First-principles data

Task: estimate the SevenNet-l3i5 (machine-learned potential) result for HfN3TiV (P3m1).
Answer: bulk modulus 251 GPa

Q: What does PET-OMat-S (machine-learned potential) give for PbSi2 (P3m1)?
A: The bulk modulus is 49 GPa.

Task: estimate the MACE-MPA-0 (machine-learned potential) result for SeTe2Zn3 (P-3m1).
Answer: bulk modulus 55 GPa

Q: What does MACE-MPA-0 (machine-learned potential) give for Co3MoPt3Ti (P-4m2)?
A: The bulk modulus is 242 GPa.